Calculated properties

r²SCAN run on La2Be2GeO7 (space group P-421m), 300 K finished: phononic part of the thermal conductivity for heat flow along the crystallographic a axis = 6.7 W/m·K, b-axis lattice thermal conductivity = 6.7 W/m·K, lattice thermal conductivity along the c axis = 7.1 W/m·K
r²SCAN run on ferroelectric RbH2PO4 (space group Fdd2), 300 K finished: phonon frequency below which 50% of the heat is carried = 45 cm-1, phonon frequency below which 90% of the heat is carried = 207 cm-1
r2SCAN + spin-orbit coupling run on ZnBe3O4 (space group I-42m), hole transport finished: highest power factor normalised by the relaxation time at 300 K = 23 ×10¹⁰ W/(m K² s), highest power factor normalised by the relaxation time at 600 K = 57 ×10¹⁰ W/(m K² s), highest power factor normalised by the relaxation time at 900 K = 72 ×10¹⁰ W/(m K² s)
r2SCAN+rVV10 run on ZrSiTe4 (space group Cmc21), 600 K finished: median velocity of phonons carrying heat along the best-conducting direction = 1.5 km/s, median lifetime of heat-carrying phonons along the direction of highest thermal conductivity = 11 ps